Crystal & System & Theory & Result \\
\hline
Mo(CH2CHCH2)Cp(CO)2 adsorbed on Mo(110) precovered with 4.6 NH per nm² & 1.75 nm² surface supercell & rev-vdW-DF2 & shortest Mo_ads–Mo_surf distance 2.64 angstrom; smallest bond length between C of the adsorbate and Mo of the surface 2.08 angstrom; smallest bond length between H of the adsorbate and Mo of the surface 2.10 angstrom; smallest bond length between O of the adsorbate and Mo of the surface 2.13 angstrom; internal C-H bond length of the adsorbate 1.15 angstrom; maximum Mo-C bond length within the adsorbate 2.63 angstrom \\
Mo(C6H6) bound to the (001) face of β-Mo2N terminated by both molybdenum and nitrogen & - & rev-vdW-DF2 & shortest Mo_ads–Mo_surf distance 2.48 angstrom; maximum Mo-C bond length within the adsorbate 2.35 angstrom; largest C-C bond length inside the adsorbate 1.43 angstrom \\